Relaxed structures from a DFT study of these cases:
- the sublimation Mg2(NiPr2)2(tBu)2(s) → Mg2(NiPr2)2(tBu)2(g); molecular crystal
- the sublimation 1/2 Mg2(NiPr2)2(tBu)2(s) → MgC10H23N(g); molecular crystal
- solid Mg2(NiPr2)2(tBu)2; molecular crystal
- gaseous Mg2(NiPr2)2(tBu)2
- gaseous MgC10H23N, the monomer of Mg2(NiPr2)2(tBu)2

They can include metastable forms, forms that only their symmetry keeps from distorting, and reference structures, such as a clean host or a free molecule. Many lattices were held, and may come from another functional.

The crystal (MgC10H23N), relaxed in rev-vdW-DF2 with the lattice free:
{"group": "P2_1/c", "cell": {"a": 10.267, "b": 12.485, "c": 18.53, "beta": 97.61}, "sites": [["C", "4e", 0.0003, 0.6647, 0.5314], ["C", "4e", 0.0674, 0.204, 0.2029], ["C", "4e", 0.0716, 0.2494, 0.7796], ["C", "4e", 0.108, 0.0861, 0.2107], ["C", "4e", 0.117, 0.6252, 0.9832], ["C", "4e", 0.1217, 0.5573, 0.9148], ["C", "4e", 0.1462, 0.6896, 0.5293], ["C", "4e", 0.1714, 0.2377, 0.6651], ["C", "4e", 0.1895, 0.5677, 0.0499], ["C", "4e", 0.2189, 0.585, 0.5186], ["C", "4e", 0.2699, 0.666, 0.7432], ["C", "4e", 0.2782, 0.5549, 0.2558], ["C", "4e", 0.3447, 0.5911, 0.331], ["C", "4e", 0.369, 0.1466, 0.4678], ["C", "4e", 0.3748, 0.1554, 0.9643], ["C", "4e", 0.3784, 0.7196, 0.7956], ["C", "4e", 0.4582, 0.2432, 0.4611], ["C", "4e", 0.4667, 0.6347, 0.8371], ["C", "4e", 0.4902, 0.5582, 0.341], ["C", "4e", 0.4951, 0.7381, 0.1141], ["H", "4e", 0.0039, 0.2089, 0.312], ["H", "4e", 0.0114, 0.1085, 0.924], ["H", "4e", 0.0119, 0.6315, 0.9912], ["H", "4e", 0.0407, 0.0382, 0.2399], ["H", "4e", 0.0432, 0.1278, 0.0205], ["H", "4e", 0.0465, 0.1631, 0.7796], ["H", "4e", 0.0574, 0.2366, 0.9596], ["H", "4e", 0.0591, 0.5907, 0.8667], ["H", "4e", 0.0854, 0.0245, 0.4217], ["H", "4e", 0.1125, 0.0465, 0.1577], ["H", "4e", 0.1493, 0.0132, 0.5561], ["H", "4e", 0.1534, 0.1505, 0.6598], ["H", "4e", 0.172, 0.2427, 0.3106], ["H", "4e", 0.173, 0.5762, 0.2473], ["H", "4e", 0.1785, 0.2308, 0.11], ["H", "4e", 0.181, 0.5465, 0.4663], ["H", "4e", 0.1818, 0.612, 0.1005], ["H", "4e", 0.1867, 0.7214, 0.5836], ["H", "4e", 0.2046, 0.6178, 0.7732], ["H", "4e", 0.2064, 0.527, 0.5619], ["H", "4e", 0.208, 0.0783, 0.2424], ["H", "4e", 0.2094, 0.7259, 0.7106], ["H", "4e", 0.2231, 0.5491, 0.9017], ["H", "4e", 0.2709, 0.247, 0.6972], ["H", "4e", 0.2855, 0.1457, 0.4226], ["H", "4e", 0.2857, 0.0328, 0.75], ["H", "4e", 0.2933, 0.1528, 0.9179], ["H", "4e", 0.2948, 0.5587, 0.0445], ["H", "4e", 0.2978, 0.545, 0.3719], ["H", "4e", 0.3102, 0.6104, 0.7055], ["H", "4e", 0.3253, 0.5922, 0.2119], ["H", "4e", 0.3253, 0.1467, 0.5192], ["H", "4e", 0.3265, 0.5959, 0.5205], ["H", "4e", 0.3282, 0.1515, 0.0146], ["H", "4e", 0.4115, 0.5859, 0.8729], ["H", "4e", 0.4199, 0.2419, 0.3416], ["H", "4e", 0.4217, 0.0696, 0.465], ["H", "4e", 0.4289, 0.6951, 0.6237], ["H", "4e", 0.4321, 0.0808, 0.9611], ["H", "4e", 0.4412, 0.735, 0.2623], ["H", "4e", 0.4421, 0.663, 0.1222], ["H", "4e", 0.4486, 0.1719, 0.6293], ["H", "4e", 0.4554, 0.098, 0.199], ["H", "4e", 0.4612, 0.079, 0.1041], ["H", "4e", 0.4946, 0.0774, 0.7], ["H", "4e", 0.4994, 0.029, 0.8338], ["Mg", "4e", 0.1237, 0.7245, 0.3612], ["Mg", "4e", 0.3711, 0.7474, 0.9563], ["N", "4e", 0.1703, 0.7332, 0.9718], ["N", "4e", 0.3235, 0.7063, 0.3469]]}

A free molecule (20 C, 46 H, 2 Mg and 2 N atoms), relaxed in rev-vdW-DF2:
70
pbc="F F F"
H 2.339 -0.932 1.156
H 2.581 -2.676 1.385
H 0.997 -1.981 1.727
H 2.488 -2.44 -2.345
H 3.426 -2.972 -0.936
H 3.234 -1.229 -1.275
H 0.029 -3.584 -2.281
H -1.078 -2.847 -3.454
H -1.526 -2.914 -1.727
H -1.958 -0.37 -1.902
H -1.416 -0.399 -3.593
H -0.651 0.725 -2.47
H -1.149 0.583 3.479
H 0.297 1.282 4.251
H 0.465 -0.111 3.166
H 2.171 1.238 1.695
H 2.004 2.546 2.872
H 1.707 2.879 1.146
H -1.078 3.987 0.783
H -0.687 3.385 -0.845
H -2.365 3.824 -0.43
H -3.098 0.853 1.743
H -2.6 2.451 2.356
H -3.766 2.339 1.022
H -3.142 -0.989 3.193
H -1.783 -2.017 3.708
H -3.389 -2.734 3.429
H -4.336 -2.986 1.142
H -3.445 -2.464 -0.305
H -4.126 -1.251 0.808
H -2.437 -4.424 1.859
H -0.803 -3.768 2.109
H -1.449 -3.946 0.459
H 1.882 4.028 -1.05
H 0.977 3.625 -2.53
H 2.702 4.047 -2.629
H 4.118 0.938 -1.129
H 3.778 2.443 -0.239
H 4.479 2.512 -1.872
H 3.161 1.938 -3.895
H 1.454 1.447 -3.799
H 2.733 0.343 -3.236
H 1.01 -3.188 -0.45
H 0.782 -1.288 -2.948
H -0.435 2.716 2.369
H -2.075 1.367 -0.471
C 1.861 -1.921 1.035
C 2.721 -2.206 -1.296
C -0.688 -2.763 -2.427
C -1.068 -0.299 -2.554
C -0.09 0.833 3.322
C 1.569 2.134 1.946
C -1.443 3.358 -0.045
C -2.855 1.886 1.446
C -2.667 -1.976 3.046
C -3.612 -2.228 0.762
C -1.713 -3.659 1.492
C 1.948 3.498 -2.018
C 3.739 1.97 -1.237
C 2.418 1.401 -3.261
C 1.463 -2.175 -0.42
C -0.046 -1.386 -2.213
C 0.09 1.774 2.124
C -1.71 1.919 0.421
C -2.314 -2.249 1.582
C 2.339 2.026 -1.862
N 0.466 -1.163 -0.84
N -0.478 1.207 0.87
Mg -0.912 -0.854 0.732
Mg 0.957 0.892 -0.653

A free molecule (10 C, 23 H, 1 Mg and 1 N atoms), relaxed in rev-vdW-DF2:
35
pbc="F F F"
H 0.689 0.615 -2.426
H 0.818 2.334 -2.844
H -0.524 1.799 -1.809
H 3.536 1.888 -0.264
H 3.184 2.432 -1.919
H 3.095 0.69 -1.507
H 1.778 3.19 1.652
H 1.842 2.38 3.232
H 0.281 2.541 2.368
H -0.052 -0.009 2.559
H 1.493 -0.129 3.423
H 1.245 -1.11 1.963
H -0.57 -3.435 -1.208
H -1.226 -2.417 -2.513
H -2.26 -3.633 -1.727
H -3.07 -3.344 0.622
H -2.651 -1.908 1.584
H -1.408 -3.13 1.219
H -3.999 -1.919 -1.216
H -3.031 -0.639 -1.983
H -3.615 -0.435 -0.312
H 1.242 2.905 -0.456
H 2.689 0.853 1.472
Mg -0.409 -0.4 -0.13
N 0.959 0.916 0.237
C 0.548 1.642 -2.033
C 2.892 1.71 -1.139
C 1.361 2.359 2.24
C 1.042 -0.124 2.419
C -1.463 -2.878 -1.539
C -2.273 -2.586 0.8
C -3.2 -1.166 -1.028
C 1.404 1.852 -0.783
C 1.587 1.007 1.546
C -1.932 -1.851 -0.502

A free molecule (10 C, 23 H, 1 Mg and 1 N atoms), relaxed in rev-vdW-DF2:
35
pbc="F F F"
H -1.299 1.848 -1.308
H -0.478 0.698 -2.429
H -0.56 2.428 -2.815
H 3.023 1.976 -1.719
H 1.97 2.544 -3.033
H 2.085 0.793 -2.667
H 2.292 3.212 0.803
H 3.052 2.375 2.174
H 1.268 2.531 2.093
H 1.065 -0.025 2.357
H 2.834 -0.142 2.445
H 1.969 -1.1 1.225
H -0.889 -2.942 1.972
H -0.493 -3.578 0.356
H -2.07 -3.942 1.094
H -3.839 -2.197 1.341
H -3.582 -0.522 0.799
H -2.725 -1.136 2.234
H -2.991 -1.436 -1.55
H -3.277 -3.078 -0.927
H -1.736 -2.688 -1.726
H 0.876 2.958 -0.85
H 3.039 0.891 0.189
Mg -0.433 -0.387 0.086
N 0.942 0.951 -0.153
C -0.438 1.714 -1.987
C 2.06 1.803 -2.222
C 2.182 2.365 1.497
C 1.985 -0.125 1.746
C -1.303 -3.144 0.968
C -3.067 -1.403 1.22
C -2.502 -2.285 -1.042
C 0.882 1.914 -1.241
C 2.083 1.028 0.745
C -1.924 -1.898 0.326
